First-principles data

With PBE+D3(BJ), we obtain for a sheet of Bi4SeS5 (space group Pm) (2 layers) an average nearest-neighbor distance of 2.785 Å, a z<sub>max</sub> − z<sub>min</sub> of the atomic positions of 16.04 Å and an average interlayer distance d of 9.262 Å.
Calculations on the (11-20) surface of InBAs2 (space group R3m) (7.5 Å film) with DFT (LDA) yield an ionisation energy of 5.00 eV.
With DFT-PBEsol, we obtain for ordered In<sub>0.5</sub>Al<sub>0.5</sub>N(110) (space group I-42d) (6.6 Å film) an ionisation energy of 5.33 eV.
Calculations on the (11-20) surface of ZnSiN2 (space group R-3m) (8.5 Å film) with DFT-PBE yield an average nearest-neighbor distance of 1.858 Å, a slab thickness d between the centres of the outermost atoms of 7.910 Å and a shortest interatomic distance of 1.739 Å.
Calculations on the (110) surface of delta′-Ti2N (space group I41/amd) (7.3 Å film) with DFT-PBE (remark: doubtful: it includes the strain energy of another functional's geometry) yield an E<sub>surf</sub> of 2.74 J/m2.
Calculations on AlInO<sub>4</sub>Zn(11-20) (space group R3m) (8.2 Å film) with HSE03 yield a calculated minimum vertical band gap of 2.934 eV.
With DFT (LDA), we obtain for wurtzite AlP(10-10) (16.7 Å film) a CBM depth below vacuum of 4.13 eV.
With DFT-PBEsol, we obtain for a carbon atom occupying a nitrogen lattice site (CN) (next to 1 Ga and 3 In) in ordered In<sub>0.5</sub>Ga<sub>0.5</sub>N (space group P3m1) (1 in 18) (remark: doubtful: the moment doesn't fit the electron count, so bands are partly filled on this k-mesh) a net spin magnetisation per cell of 0.778 μB and a largest single-site spin moment (m<sub>max</sub>) of 0.164 μB.
Calculations on ordered Hg<sub>0.5</sub>Zn<sub>0.5</sub>S<sub>0.5</sub>Se<sub>0.5</sub>(11-20) (space group P3m1) (4.1 Å film) with HSE06@PBE yield a calculated E<sub>gap</sub> of 3.03 eV.
With MACE-MPA-0 (machine-learned potential), we obtain for a neutral vacant silicon site (VSi) (site 3 of 8) in ordered Ge<sub>0.2</sub>Si<sub>0.8</sub> (space group R3m) (30-atom cell, Ge-rich) an energy of formation of 2.17 eV.
Calculations on Fe substituting for Cr in TiCrO4 (space group Cmmm) (1 in 4) with DFT-PBE yield a D(E) averaged from about 0.4 eV below to about 0.4 eV above E<sub>F</sub> of 0.403 states/eV per atom, a spin polarization near the Fermi level of 36.35 %, a net spin magnetisation per cell of 8.261 μB and a largest single-site spin moment (m<sub>max</sub>) of 2.080 μB.
Calculations on Nb2C (space group Pnma) with PET-OMAD-S (machine-learned potential) yield an E<sub>f</sub> of -0.56 eV atom⁻¹. Measurements on Nb2C (Co2N type) find a formation enthalpy of -44.5 kcal/mol (298 K).